Relaxed structures from a DFT study of the gas-phase ligand exchange Mo(CH3)Cl3 + Al(CH3)3 → Mo(CH3)2Cl2 + Al(CH3)2Cl

They can include metastable forms and fragments. Learned potentials proposed many of the starting structures.

The products' complex (1 Al, 4 C, 3 Cl, 12 H and 1 Mo atoms, triplet), relaxed in ωB97X-D3(BJ):
21
pbc="F F F"
Mo -1.629 -0.138 -0.085
C -2.796 1.188 0.986
H -3.491 0.517 1.528
H -3.396 1.788 0.282
H -2.261 1.831 1.699
Cl -3.339 -0.867 -1.423
Cl -0.233 0.51 -1.899
Cl 0.307 0.74 1.303
Al 1.628 0.474 -0.497
C -1.357 -1.954 0.859
H -1.325 -2.754 0.101
H -2.291 -2.083 1.44
H -0.487 -2.006 1.529
C 2.646 2.088 -0.843
H 3.45 2.221 -0.099
H 2.009 2.987 -0.805
H 3.125 2.059 -1.837
C 2.259 -1.363 -0.551
H 3.018 -1.551 0.227
H 1.44 -2.084 -0.391
H 2.722 -1.602 -1.524

The reactants' complex (1 Al, 4 C, 3 Cl, 12 H and 1 Mo atoms, triplet), relaxed in ωB97X-D3(BJ):
21
pbc="F F F"
Mo -1.701 0.35 0.225
C -3.251 1.084 -0.972
H -4.222 0.855 -0.503
H -3.214 0.611 -1.967
H -3.16 2.176 -1.093
Cl -2.401 -1.766 0.132
Cl -2.298 1.557 2.002
Cl -0.182 1.193 -1.304
Al 1.32 -0.233 -0.048
C 0.357 -0.346 1.715
H -0.561 -0.863 2.038
H 1.139 -1.061 2.048
H 0.485 0.552 2.336
C 1.275 -1.852 -1.139
H 1.721 -1.681 -2.134
H 0.255 -2.24 -1.296
H 1.854 -2.664 -0.664
C 2.896 0.907 0.126
H 2.657 1.874 0.599
H 3.669 0.425 0.75
H 3.361 1.121 -0.851
